| compound | space group | case | functional | remark | maximum site-projected spin moment [Bohr magnetons] |
|---|---|---|---|---|---|
| LiFeCl4 | I-4 | (100) surface, 11.1 Å film | HSE03 | - | 4.005 |
| VOF | P41212 | (001) surface, 6.1 Å film | HSE06 | - | 1.632 |
| CaSc4NiO8 | R3m | - | EV93 | - | 1.587 |
| Cs2KNiF6 | Fm-3m | (110) slab, film 12.5 angstroms in thickness | PBEsol | - | 0.893 |
| Rb2MnHgCl6 | R-3 | - | HSE06 | not the ground state | 4.610 |
| Cs2ReFBr5 | I4mm | (100) slab, film 11.2 angstroms in thickness | HSE06 | not the ground state | 1.658 |
| InNiO3 | R3c | - | HSE06 | - | 1.210 |
| VOF2 | Imm2 | 2D slab, 1 monolayer | r2SCAN+D3(BJ) | - | 1.078 |
| CrInSe3 | Cmc2_1 | - | MS-B86bl | - | 3.106 |
| SrV3O8 | C2/m | (100) slab, film 12.9 angstroms in thickness | HSE06 | - | 0.823 |
| MgMnBi2S4Cl2 | C2/m | (010) slab, film 7.7 angstroms in thickness | r2SCAN+rVV10 | not the ground state | 4.450 |
| MnFe2ZnN | P4/mmm | - | HSE06 | - | 3.411 |
| Co2V2O7 | C2/m | (010) slab, film 4.2 angstroms in thickness | r2SCAN+rVV10 | - | 2.489 |
| RbMnVBr6 | P312 | - | r2SCAN | - | 4.563 |
| BaAgCrTe3 | P21/m | (001) surface, 9.5 Å film | HSE06 | - | 3.581 |
| ErSCl | Pmmn | - | r2SCAN+D3(BJ) | - | 2.878 |